S in the symmetric tilt Σ3(111)/[1-10] GB of fcc Ir, one segregated atom for every 0.77 nm² of boundary by RPBE (remark: the same calculation in r2SCAN missed its lab check) → segregation energy from a substitutional site in bulk Ir (negative if bound) (most stable site) -0.19 eV